Compound  System  Theory  Remark  Result
chlorine-on-oxygen substitutional defect in amorphous indium-gallium-zinc oxide (In:Ga:Zn molar ratio of 2:2:1)  charge +1, as a chloride ion, with Cl bonded to In at 2.45 Å, In at 2.51 Å, In at 2.55 Å  r2SCAN  a learned potential made the glass  harmonic frequency of the defect's highest localized mode with the host clamped 332 cm-1; net Bader charge of that chlorine atom -0.64 e
oxygen interstitial (O_i) in amorphous In-Zn oxide with In:Zn = 1:3  charge -2, as an oxide ion, with O bonded to Zn at 1.95 Å, Zn at 2.02 Å, Zn at 2.04 Å, In at 2.27 Å  r2SCAN  a learned potential made the glass  harmonic frequency of the defect's highest localized mode with the host clamped 515 cm-1; net Bader charge of that oxygen atom -1.27 e
chlorine-on-oxygen substitutional defect in amorphous indium-gallium-zinc oxide (In:Ga:Zn molar ratio of 10:1:1)  charge -1, as a chloride ion, with two electrons trapped near it, with Cl bonded to In at 2.48 Å, In at 2.63 Å, In at 2.66 Å  r2SCAN  a learned potential made the glass; in a larger cell the conduction band may take its electrons  harmonic frequency of the defect's highest localized mode with the host clamped 288 cm-1; net Bader charge of that chlorine atom -0.65 e
nitrogen-on-oxygen substitutional defect in InGaZnO4 (amorphous)  charge -1, as a nitride ion, with N bonded to Zn at 1.89 Å, Zn at 1.89 Å, Zn at 1.99 Å, In at 2.07 Å  r2SCAN  a learned potential made the glass  harmonic frequency of the defect's highest localized mode with the host clamped 678 cm-1; net Bader charge of that nitrogen atom -1.47 e